Calculated properties

Within DFT-r2SCAN, CoRhPd4 (C2/m) is found to have an electronic DOS at the Fermi energy of 0.88 per eV per atom.
Within DFT-r2SCAN, FeRh4Cu (P4/mmm) is found to have an electronic DOS at the Fermi energy of 1.31 per eV per atom.
Within DFT-r2SCAN, Cr$_2$MnFe (Pmmm, no. 47) is found to have an electronic DOS at the Fermi energy of 0.63 per eV per atom.
Within DFT-r2SCAN, YMg3Pd (P21/m) is found to have an electronic DOS at the Fermi energy of 0.46 per eV per atom.
MgAu$_{11}$ (Cmmm, no. 65) was studied in DFT-r2SCAN, where its electronic DOS at the Fermi energy equals 0.28 per eV per atom.
SrLaSn$_2$ (Pmc2$_1$, no. 26) was studied in DFT-r2SCAN, where its electronic DOS at the Fermi energy equals 0.62 per eV per atom.
Within DFT-r2SCAN, Zr$_6$RhIn (R$\bar{3}$, no. 148) is found to have an electronic DOS at the Fermi energy of 1.06 per eV per atom.
Pr$_3$Tl (Pm$\bar{3}$m, no. 221) was studied in DFT-r2SCAN, where its electronic DOS at the Fermi energy equals 1.01 per eV per atom.
Within DFT-r2SCAN, RuPt$_2$ (Immm, no. 71) is found to have an electronic DOS at the Fermi energy of 1.24 per eV per atom.
Within DFT-r2SCAN, Nb$_2$FeP (P2$_1$/m, no. 11) is found to have an electronic DOS at the Fermi energy of 0.45 per eV per atom.
La$_2$Mg$_2$Ru (C2/c, no. 15) was studied in DFT-r2SCAN, where its electronic DOS at the Fermi energy equals 0.89 per eV per atom.
Rh$_2$TaIn (I4/mmm, no. 139) was studied in DFT-r2SCAN, where its electronic DOS at the Fermi energy equals 0.42 per eV per atom.
Within DFT-r2SCAN, Sc$_6$O (Pnma, no. 62) is found to have an electronic DOS at the Fermi energy of 0.80 per eV per atom.
Within DFT-r2SCAN, HfCo$_2$B$_2$ (I4/mmm, no. 139) is found to have an electronic DOS at the Fermi energy of 0.32 per eV per atom.
Mn2CoAl (F-43m) was studied in DFT-r2SCAN, where its electronic DOS at the Fermi energy equals 0.22 per eV per atom.
Within DFT-r2SCAN, SrScZn17 (R3m) is found to have an electronic DOS at the Fermi energy of 0.25 per eV per atom.